DFT results

Task: estimate the TASK result for Heusler Ni2HfAl in Fm-3m (remark: not checked against measurements).
Answer: ρ₀λ product (constant mean free path approximation) 9.42 ×10⁻¹⁶ Ω m²

Q: What does r²SCAN give for Ba2MgIr4Ge4 in Cmcm (r2SCAN structure, axes b < a < c)?
A: The (ρ₀λ)_a, constant mean free path is 25.4 ×10⁻¹⁶ Ω m², the resistivity–mean free path product for transport along b, constant-λ approximation is 172 ×10⁻¹⁶ Ω m², the product of bulk resistivity and electron mean free path for current along c, with constant mean free path is 23.4 ×10⁻¹⁶ Ω m² and the resistivity × mean free path (constant MFP, based on direction-averaged conductivity) is 34.1 ×10⁻¹⁶ Ω m².

Q: What does GGA-PBEsol give for SrPtSb in P6̄m2 (r2SCAN-relaxed structure) (remark: without dispersion, so weakly bound layers or chains may lie too far apart)?
A: The (ρ₀λ)_a, constant mean free path is 13.6 ×10⁻¹⁶ Ω m², the product of bulk resistivity and electron mean free path for current along c, with constant mean free path is 27.6 ×10⁻¹⁶ Ω m² and the resistivity × mean free path (constant MFP, based on direction-averaged conductivity) is 16.4 ×10⁻¹⁶ Ω m².

Q: What does HSE give for HfBe₂ in P6/mmm (remark: not checked against measurements; the lattice has imaginary phonons at 295 K in one or more functionals)?
A: The (ρ₀λ)_a, constant mean free path is 10.3 ×10⁻¹⁶ Ω m², the product of bulk resistivity and electron mean free path for current along c, with constant mean free path is 7.41 ×10⁻¹⁶ Ω m² and the orientation-averaged ρ₀λ figure of merit in the constant-mean-free-path approximation is 9.09 ×10⁻¹⁶ Ω m².

Q: What does r2SCAN with spin–orbit coupling give for Pu2C3-type La₂C₃ (r2SCAN-relaxed structure)?
A: The ρ₀λ product (constant mean free path approximation) is 50.9 ×10⁻¹⁶ Ω m².

Task: estimate the GGA-PBEsol result for CuAu₃ in Pm3̄m (remark: not checked against measurements).
Answer: ρ₀λ product (constant mean free path approximation) 10.9 ×10⁻¹⁶ Ω m²

Task: estimate the GGA-PBEsol result for B2 ScAg (remark: not checked against measurements).
Answer: ρ₀λ product (constant mean free path approximation) 10.1 ×10⁻¹⁶ Ω m²

Task: estimate the GGA-PBEsol result for LuPt2Si2 in I4/mmm (remark: not checked against measurements; the lattice has imaginary phonons at 295 K in one or more functionals).
Answer: (ρ₀λ)_a, constant mean free path 12.7 ×10⁻¹⁶ Ω m², product of bulk resistivity and electron mean free path for current along c, with constant mean free path 8.96 ×10⁻¹⁶ Ω m² and orientation-averaged ρ₀λ figure of merit in the constant-mean-free-path approximation 11.1 ×10⁻¹⁶ Ω m²

Task: estimate the r2SCAN with spin–orbit coupling result for Ta₆Ga₅ in P6₃/mmc (r2SCAN-relaxed structure).
Answer: (ρ₀λ)_a, constant mean free path 25.3 ×10⁻¹⁶ Ω m², product of bulk resistivity and electron mean free path for current along c, with constant mean free path 19.1 ×10⁻¹⁶ Ω m² and resistivity × mean free path (constant MFP, based on direction-averaged conductivity) 22.8 ×10⁻¹⁶ Ω m²

Task: estimate the LAK result for BaCu₆As₂ in P4/mmm (r2SCAN-relaxed structure).
Answer: (ρ₀λ)_a, constant mean free path 16.0 ×10⁻¹⁶ Ω m², product of bulk resistivity and electron mean free path for current along c, with constant mean free path 24.8 ×10⁻¹⁶ Ω m² and resistivity × mean free path (constant MFP, based on direction-averaged conductivity) 18.1 ×10⁻¹⁶ Ω m²

Task: estimate the r2SCAN with spin–orbit coupling result for Pd₇P₃ in R3̄ (r2SCAN-relaxed structure).
Answer: (ρ₀λ)_a, constant mean free path 24.9 ×10⁻¹⁶ Ω m², product of bulk resistivity and electron mean free path for current along c, with constant mean free path 21.8 ×10⁻¹⁶ Ω m² and resistivity × mean free path (constant MFP, based on direction-averaged conductivity) 23.8 ×10⁻¹⁶ Ω m²

Task: estimate the r2SCAN with spin–orbit coupling result for LiRhIn₂ in Fm3̄m (remark: not checked against measurements).
Answer: ρ₀λ product (constant mean free path approximation) 9.59 ×10⁻¹⁶ Ω m²